DFT results

According to r2SCAN+rVV10, MgLa2SiN4 in P21/m has an enthalpy of formation of -1.50 eV/atom.
At the DFT-r2SCAN level, Li4PtAg3AuSn3 in P3m1 shows an enthalpy of formation of -0.39 eV/atom.
According to DFT-HSE06, WTa2PdBi12O28 in P1 has an enthalpy of formation of -1.45 eV/atom.
At the DFT-r2SCAN level, PtCoFe2 in Fm-3m shows an enthalpy of formation of -0.17 eV/atom.
According to DFT-r2SCAN, RhRa2H6 in Fm-3m has an enthalpy of formation of -0.57 eV/atom.
At the DFT-r2SCAN level, AlZnIr2 in Fm-3m shows an enthalpy of formation of -0.68 eV/atom.
At the DFT-r2SCAN level, Cu2NdSi2 in I4/mmm shows an enthalpy of formation of -0.63 eV/atom.
According to DFT-r2SCAN, Pd6K2B3 in P-3 has an enthalpy of formation of -0.03 eV/atom.
According to DFT-r2SCAN, Pr2Si2S7 in P21/c has an enthalpy of formation of -1.48 eV/atom.
At the DFT-HSE06 level, ordered GeSe0.75S0.25 in Pmn21 shows an enthalpy of formation of -0.16 eV/atom.
At the DFT-r2SCAN level, Zn9Pd9Si2 in I4mm shows an enthalpy of formation of -0.51 eV/atom.
At the DFT-r2SCAN level, Na8GdGa6Ge5O24(CH4)(BH4) in P2 shows an enthalpy of formation of -1.70 eV/atom.
According to DFT-r2SCAN, Pb3Ir3O11 in Pn-3 (no spin) has an enthalpy of formation of -0.99 eV/atom.
Experimentally, Bi2TeSe2 (R-3m) has a formation enthalpy of -128 kJ/mol. At the DFT-r2SCAN level, skippenite (Bi2TeSe2) shows an enthalpy of formation of -0.34 eV/atom.
At the DFT-HSE06 level, Mg2Zn9GeF24 in C2/m shows an enthalpy of formation of -2.64 eV/atom.
According to r2SCAN+rVV10, BiSb3S6 in P21/m has an enthalpy of formation of -0.35 eV/atom.
According to r2SCAN+rVV10, Nb7ZnS16 in P2/c has an enthalpy of formation of -1.06 eV/atom.
According to r2SCAN+rVV10, In13Cd2Pt8LiCs in P4/nmm has an enthalpy of formation of -0.53 eV/atom.
According to DFT-r2SCAN, CdSrB2O5 in C2/c has an enthalpy of formation of -2.56 eV/atom.
According to DFT-r2SCAN, Ba2BiV2O11P in P21/c has an enthalpy of formation of -2.71 eV/atom.
According to r2SCAN0, Zr7Sr16TeO32 in P1 has an enthalpy of formation of -3.26 eV/atom.
Experimentally, Mo5Si3 (I4/mcm) has a formation enthalpy of -309.8 kJ/mol, or -0.4014 eV/atom (tetragonal). According to DFT-r2SCAN, tetragonal pentamolybdenum trisilicide has an enthalpy of formation of -0.40 eV/atom.
At the r2SCAN+rVV10 level, GaZn7CdLiSe8S2 in P2/m shows an enthalpy of formation of -0.85 eV/atom.
At the r2SCANh level, RhGa13In2O24 in P1 shows an enthalpy of formation of -1.98 eV/atom.